Calculated properties

With CCSD(T)//ωB97X-D3(BJ), we obtain for the gas-phase dissociative ionization e⁻ + AcOMe → CH3CO + OCH3⁺ (rearranged) + 2 e⁻ (parent molecule: methyl acetate) a thermochemical threshold energy at 0 K of 11.41 eV.
Calculations on the reaction Si-O + HF → Si-F + H-O of one molecule with one Si-O bond in fluorine-doped silicate glass (SiOF) with 7 at% F (Si36F8O68 supercell) (one representative site, d(Si–O) = 1.63 Å, ∠Si–O–Si = 130°, attacked Si bound to 4 O, leaving O to 2 Si) with r²SCAN+rVV10 (remark: the glass is a bond-switching model) yield a zero-point correction to the energy of the molecule beside the bond before it reacts (relative to the free gas and the empty glass) of 0.09 eV, a zero-point correction to the transition-state energy (relative to the free gas and the empty glass) of 0.01 eV and a zero-point correction to the reaction energy (from the free gas and the empty glass) of 0.12 eV.
With r2SCAN, we obtain for the full 60° dislocation in indium arsenide (InAs) (space group F-43m, No. 216) (Burgers vector 1/2⟨110⟩, line along ⟨110⟩, glide plane (111), core structure: glide set, with a 5/7 ring and a single period, dipole array with cores 21 Å apart) (remark: not checked against measurements) a lowest change in an atom's Voronoi volume from the bulk (at the As core) of -6.7 % and a highest change in an atom's Voronoi volume from the bulk (at the As core) of 8.1 %.
Calculations on non-polar orthorhombic HfO2 (space group Pbcn) doped with 6.25 cat.% Al and charge-balanced by oxygen vacancies on 1.56% of oxygen sites (0 GPa, Hf30Al2O63 quasirandom supercell, single configuration) with PBEsol (remark: not checked against measurements) yield a computed band gap (counting any defect levels) of 3.96 eV.
Calculations on a C atom (in C9H21O3Ti; bonded to H, O and 2 C; one of 3 alike) of the adsorbed product of the step O-H* + Ti(OiPr)4 → O-Ti(OiPr)3* + iPrOH on hydroxylated anatase TiO2(001) surface (4.7 terminal OH/nm²) (areal coverage of 0.78 per square nanometer) with PBEsol ΔSCF on r²SCAN+rVV10 geometries (remark: not checked against measurements; the real surface's full reconstruction is left out; the product may have lower forms) yield a core-level C 1s binding-energy shift (relative to C bonded to H, O and 2 C in gaseous Ti(OiPr)4) of -0.62 eV.
Calculations on GaN in the B4 (wurtzite) structure ((0001) epitaxial film, in-plane biaxial strain +3%) with LDA (remark: not checked against measurements) yield an electromechanical coupling kt² of 3.8 %.
Calculations on Y-doped, O-deficient Pca2_1 Hf0.5Zr0.5O2 with Y on 6.25% of cation sites and O vacancies on 1.56% (charge-compensating) plus 3.12% (uncompensated) of the O sites (no applied stress, one quasirandom Hf15Zr15Y2O61 supercell, single-domain homogeneous reversal, Pbcm-mediated, O crossing from one side of the cation planes to the other) with r²SCAN+rVV10 (remark: not checked against measurements) yield a switching barrier of 143.0 meV per formula unit, an energy of the reversed state relative to the start, with the dopants left in place of 16.5 meV per formula unit and a spontaneous polarization (half the charge switched along c) of 66.3 μC/cm².
Calculations on an In atom (neighbours O at 2.11, 2.13, 2.14, 2.17, 2.24 and 2.26 Å; nearest metal In at 2.98 Å; 3.39 Å from the defect) at interstitial H (charge 0; as H on metal; nearest metals Zn at 1.7 Å, Zn at 2.3 Å, Zn at 2.9 Å, Ga at 3.1 Å and In at 3.4 Å) in amorphous InGaZnO4 of low density (5.24 g/cm³) with LAK on r²SCAN geometries (remark: a learned potential made the glass; this form is never the stable one in HSE06) yield a net s spin on the atom (in its PAW sphere) of -0.001 electrons, a net p spin on the atom (in its PAW sphere) of -0.001 electrons and a net d spin on the atom (in its PAW sphere) of 0.000 electrons.
With r²SCAN + T-matrix and Boltzmann transport, we obtain for the point defect Mn_In in zinc-blende indium phosphide (-1 charge state with 5 unpaired e⁻, excluding scattering by free carriers) (remark: this method missed its lab check on dopants that give free carriers; the defect's scattering is probably a little low; leaves out scattering by the defect's spin or reorientation; the change in the bonds probably reaches beyond the atoms calculated) a threshold defect concentration (lowering the lattice thermal conductivity at 300 K by 10%) of 1e+19 cm⁻³ and a threshold defect concentration (lowering the lattice thermal conductivity at 300 K by 50%) of 1.5e+20 cm⁻³.
Calculations on one oxygen atom introduced into the amorphous Ta50N32O18 structure (mean across simulation cells, at the energetically most favorable site) with r2SCAN (remark: a learned potential made the glass) yield a distance from O to the nearest host atom of 2.00 Å and a coordination number of O of 4.
Calculations on a surface Hf atom (bonded to 6 O and H; 1.1 Å below the adsorbate-free surface's top heavy atom) beside intact adsorbed B2H6 on bare monoclinic HfO2(-111) (coverage 0.76 per nm²) with PBEsol ΔSCF on r²SCAN+rVV10 geometries (remark: its lab check passed, but had no case like this; at best metastable, as a reacted form is lower; less sure for a transition metal in a compound) yield a core-level Hf 4f7/2 binding-energy shift (relative to the substrate's own line) of 0.20 eV.
Calculations on subsurface interstitial O under the Co/Si-terminated CoSi(100) surface (1.3 O atoms/nm², most stable site up to 2.15 Å deep) with RPBE on rescaled rev-vdW-DF2 geometries (remark: the same calculation in rev-vdW-DF2 missed its lab check on pure metals; the clean slab may be magnetic) yield an absorption energy (O taken from gaseous H2O minus H2, negative if exothermic) of 2.81 eV.